Task: estimate the r2SCAN meta-GGA result for hexagonal ScPd2Al3 in P6/mmm, No. 191.
Answer: TDDFT absorption depth at 30.4 nm 13.5 nm, TDDFT absorption depth at 58.4 nm 20.8 nm, R(30.4 nm) from TDDFT 1.12 % and R(58.4 nm) from TDDFT 3.9 %

Q: What does r2SCAN meta-GGA give for orthorhombic MgMnSiO4 in Imma, No. 74?
A: The TDDFT absorption depth at 30.4 nm is 22.8 nm, the TDDFT absorption depth at 58.4 nm is 6.4 nm, the R(30.4 nm) from TDDFT is 0.86 % and the R(58.4 nm) from TDDFT is 15.6 %.

Task: estimate the r2SCAN meta-GGA result for orthorhombic BeVS3 in Cmc2_1, No. 36.
Answer: TDDFT absorption depth at 30.4 nm 172.0 nm, TDDFT absorption depth at 58.4 nm 18.1 nm, R(30.4 nm) from TDDFT 0.10 % and R(58.4 nm) from TDDFT 7.9 %

Q: What does r2SCAN meta-GGA give for Fe5SiB2 in I4/mcm?
A: The TDDFT absorption depth at 30.4 nm is 23.5 nm, the TDDFT absorption depth at 58.4 nm is 7.5 nm, the R(30.4 nm) from TDDFT is 0.78 % and the R(58.4 nm) from TDDFT is 24.3 %.

Q: What does r2SCAN meta-GGA give for orthorhombic Sc2CoP in Amm2, No. 38?
A: The TDDFT absorption depth at 30.4 nm is 7.8 nm, the TDDFT absorption depth at 58.4 nm is 24.3 nm, the R(30.4 nm) from TDDFT is 2.8 % and the R(58.4 nm) from TDDFT is 4.6 %.

Task: estimate the r2SCAN meta-GGA result for triclinic Mg3Fe3(PO4)4 in P1, No. 1.
Answer: TDDFT absorption depth at 30.4 nm 23.0 nm, TDDFT absorption depth at 58.4 nm 8.0 nm, R(30.4 nm) from TDDFT 0.64 % and R(58.4 nm) from TDDFT 10.2 %

Task: estimate the r2SCAN meta-GGA result for tetragonal TiPt5P in P4/mmm, No. 123.
Answer: TDDFT absorption depth at 30.4 nm 8.9 nm, TDDFT absorption depth at 58.4 nm 5.3 nm, R(30.4 nm) from TDDFT 2.67 % and R(58.4 nm) from TDDFT 20.5 %

Q: What does r2SCAN meta-GGA give for GdNpTe4 in Imm2?
A: The TDDFT absorption depth at 30.4 nm is 30.0 nm, the TDDFT absorption depth at 58.4 nm is 39.6 nm, the R(30.4 nm) from TDDFT is 0.28 % and the R(58.4 nm) from TDDFT is 1.45 %.